{"formula": "Fe3Pt2", "sg": "I4/mmm", "xc": "PBEsol+DMFT", "largest lasting moment of a d shell in the paramagnet [μB]": 2.253, "largest instantaneous moment of a d shell [μB]": 2.608}